Simulation summary

- cobalt distannide (CoSn2) (I4/mcm, tetragonal), (100) slab, 9.4 Å thin film: r2SCAN+rVV10 DOS within ~0.2 eV of E_F 0.663 states/eV per atom
- Ti5Mn4Cu (P4/mmm, tetragonal), (110) slab, 6.3 Å thin film: GGA-PBEsol (remark: doubtful) DOS within ~0.2 eV of E_F 1.161 states/eV per atom, degree of spin polarisation around E_F -33.38 %, max. atomic spin moment m_s 2.194 μB
- PrFe2Si2 (I4/mmm), (101) surface, 3.6 Å film: r²SCAN DOS within ~0.2 eV of E_F 0.540 states/eV per atom, degree of spin polarisation around E_F 16.85 %, max. atomic spin moment m_s 1.644 μB
- Nb8Fe (Fmmm, orthorhombic): r²SCAN DOS within ~0.2 eV of E_F 0.979 states/eV per atom
- La3Te2S (P-3m1, trigonal), (10-10) slab, 11.2 Å thin film: TASK DOS within ~0.2 eV of E_F 0.566 states/eV per atom
- Pd2Te2SeS (P3m1, trigonal), 2D form, 1 ML: HISS DOS within ~0.2 eV of E_F 0.232 states/eV per atom
- Sc2Pd3Sn2 (R3m), (11-20) surface, 11.3 Å film: GGA-PBEsol DOS within ~0.2 eV of E_F 0.676 states/eV per atom
- YbPtGe (Pnma, orthorhombic), (010) slab, 8.7 Å thin film: HSE (remark: doubtful) DOS within ~0.2 eV of E_F 0.339 states/eV per atom
- Sr2Ag2Ga (C2/c, monoclinic), (010) slab, 12.1 Å thin film: r²SCAN DOS within ~0.2 eV of E_F 0.667 states/eV per atom
- CrMnRuSb (F-43m, cubic): r²SCAN DOS within ~0.2 eV of E_F 0.588 states/eV per atom, Fermi velocity averaged over the Fermi surface 2.855 10⁵ m/s, degree of spin polarisation around E_F 0.86 %, max. atomic spin moment m_s 3.780 μB
- GdCuIn (P-62m): GGA-PBEsol DOS within ~0.2 eV of E_F 0.543 states/eV per atom, degree of spin polarisation around E_F -6.07 %, max. atomic spin moment m_s 7.028 μB
- TaNbW2 (P4/mmm), (110) surface, 9.1 Å film: HSEsol+SOC DOS within ~0.2 eV of E_F 0.668 states/eV per atom
- MgRuGa, (100) surface slab, thickness ≈ 10 Å, indices referred to the ordered cell, Zn substituted for the outermost Ga: N12 DOS within ~0.2 eV of E_F 0.712 states/eV per atom
- TiTaWRu (P4mm), (110) surface, 8.9 Å film: HSE DOS within ~0.2 eV of E_F 0.576 states/eV per atom
- MnGeSe4 (P2/m), sheet, 1 layer: r²SCAN DOS within ~0.2 eV of E_F 0.174 states/eV per atom, degree of spin polarisation around E_F 0.56 %, max. atomic spin moment m_s 3.204 μB
- BaNbRhAs2 (I-4m2, tetragonal): r2SCAN+SOC DOS within ~0.2 eV of E_F 0.726 states/eV per atom
- NiAuSnSb, (11-20) surface slab, thickness ≈ 10 Å, indices referred to the ordered cell, Ge substituted for the outermost Sn: GGA-PBEsol DOS within ~0.2 eV of E_F 0.539 states/eV per atom
- Au2Cu2SnBi (I4mm): BEEF-vdW DOS within ~0.2 eV of E_F 0.314 states/eV per atom
- SrRuRhP2 (I-4m2): r²SCAN DOS within ~0.2 eV of E_F 0.306 states/eV per atom
- BaMgCu (P4/nmm), (100) surface, 4.3 Å film: r²SCAN DOS within ~0.2 eV of E_F 0.871 states/eV per atom
- Na3VBr6 (C2, monoclinic): GGA-PBEsol DOS within ~0.2 eV of E_F 0.745 states/eV per atom, degree of spin polarisation around E_F 100 %, VRH shear modulus G 6.94 GPa, Young's modulus (Voigt–Reuss–Hill average) 17.31 GPa, max. atomic spin moment m_s 1.888 μB, ν_H 0.247
- Ba3Pd2Ga2 (Immm), (100) surface, 8.7 Å film: HSE12 DOS within ~0.2 eV of E_F 0.562 states/eV per atom
- VWAl (P3m1, trigonal), (11-20) slab, 4.3 Å thin film: vdW-DF-C09 DOS within ~0.2 eV of E_F 0.924 states/eV per atom
- CaAg2In (Fm-3m, cubic): HSEsol DOS within ~0.2 eV of E_F 0.364 states/eV per atom, Fermi velocity averaged over the Fermi surface 9.329 10⁵ m/s
- MgPd8 (I4/mmm, tetragonal), (110) slab, 11.7 Å thin film: r2SCAN+SOC DOS within ~0.2 eV of E_F 1.200 states/eV per atom
- CaFeCoC2 (I-4m2, tetragonal), (100) slab, 10.2 Å thin film: GGA-PBEsol DOS within ~0.2 eV of E_F 0.507 states/eV per atom
- AuSn4Sb (C2/c, monoclinic), (010) slab, 8.7 Å thin film: HSE (remark: doubtful) DOS within ~0.2 eV of E_F 0.459 states/eV per atom
- CaLa4Te5 (I4/mmm, tetragonal), (110) slab, 12.7 Å thin film: LDA DOS within ~0.2 eV of E_F 0.554 states/eV per atom
- MoReS3Se (Cm, monoclinic), 2D form, 3-layer: optPBE-vdW DOS within ~0.2 eV of E_F 0.506 states/eV per atom
- LaY5Al4 (P4/mmm, tetragonal): HSE12 DOS within ~0.2 eV of E_F 0.421 states/eV per atom
- SrRhCoSi2 (I-4m2, tetragonal), (100) slab, 6.0 Å thin film: LDA (VWN) (remark: doubtful) DOS within ~0.2 eV of E_F 0.617 states/eV per atom
- RuRh2NiAl4 (P4mm, tetragonal), (110) slab, 10.5 Å thin film: LDA DOS within ~0.2 eV of E_F 0.393 states/eV per atom